r2SCAN+rVV10 run on CsHgBr2F in P2_1/m finished: field gradient Vzz (Hg) = -33.9 ×10²¹ V/m², field gradient's asymmetry (Hg) = 0.70
DFT (r2SCAN) run on Y5AuSe4 in I4/m finished: field gradient Vzz (Au) = -16.2 ×10²¹ V/m², field gradient's asymmetry (Au) = 0.00, quadrupole coupling size (Au) = 214 MHz, highest NQR line (Au) = 107 MHz
DFT (r2SCAN) run on Th2OsPt3Si4 in P-4m2 finished: field gradient Vzz (Os) = -30.9 ×10²¹ V/m², field gradient's asymmetry (Os) = 0.00
DFT (r2SCAN) run on Ca2Pt2Si in Fdd2 finished: field gradient Vzz (Pt) = 34.8 ×10²¹ V/m², field gradient's asymmetry (Pt) = 0.66